First-principles data

At the r2SCAN+U level, RbCuFeP₂O₈ [P2₁/c] shows a nearest neighbours (P–O) of 1.52 Å, a nearest neighbours (Cu–O) of 1.92 Å, a nearest neighbours (Fe–O) of 1.95 Å and a nearest neighbours (Rb–O) of 2.90 Å.

According to r²SCAN, Al₂Ba₃F₁₂ [Pnnm] has a nearest neighbours (Al–F) of 1.77 Å and a nearest neighbours (Ba–F) of 2.59 Å.

According to r2SCAN+rVV10, NbCl₅ [P2₁/c] has an electron mass (at 3° from the normal to the bc plane) of 16 m_e and an electron mass (along b) of 24 m_e.

At the r²SCAN level, In₄MnMgS₈ [R3m] shows an electron density of states mass of 0.16 m_e, an effective density of conduction states at 300 K of 1.7e+18 per cm³, a distance to the next conduction band of its spin of 0.58 eV, a hole mass of 1.1 m_e, a hole density of states mass of 2.0 m_e and an effective density of valence states at 300 K of 7e+19 per cm³.